DFT results

| formula | space group | system | functional | mean strain normal to the load axis [%] |
|---|---|---|---|---|
| ZnHg₂Be₂S₅ | I-4m2 | -2.4% uniaxial strain along [110] | r²SCAN | 0.858 |